Simulation summary

* amorphous In-Zn oxide (In:Zn = 5:1), O atom (bonded to 3 In at 2.10 to 2.23 Å), defect-free, quenched sample 5: LAK on r2SCAN geometries (remark: such values missed their lab check; a learned potential made the glass) nuclear quadrupole coupling constant C_Q of ¹⁷O 4.74 MHz
* non-crystalline In–Ga–Zn oxide with [In]:[Ga]:[Zn] = 3:2:1, O atom (bonded to 2 In and 2 Ga at 1.94 to 2.29 Å), defect-free, melt-quenched sample 7: LAK on r2SCAN geometries (remark: such values missed their lab check; a learned potential made the glass) nuclear quadrupole coupling constant C_Q of ¹⁷O -2.78 MHz
* amorphous In-Ga oxide (In:Ga = 1:5), O atom (bonded to 3 Ga at 1.86 to 1.91 Å), defect-free, quenched sample 6: r2SCAN with semicore states (remark: such values missed their lab check; a learned potential made the glass) nuclear quadrupole coupling constant C_Q of ¹⁷O 7.23 MHz
* amorphous In-Ga-Zn oxide (In:Ga:Zn = 1:1:4), O atom (bonded to 2 In and 2 Zn; 3.32 Å from the defect) at an O vacancy holding two H (charge 0; as two H on metals; the missing O was bonded to 2 In and 2 Zn; nearest metals In at 2.0 Å, Zn at 2.1 Å, Zn at 2.2 Å, In at 2.9 Å and Ga at 3.1 Å): HSE06 on r2SCAN geometries (remark: such values missed their lab check; a learned potential made the glass) nuclear quadrupole coupling constant C_Q of ¹⁷O 3.05 MHz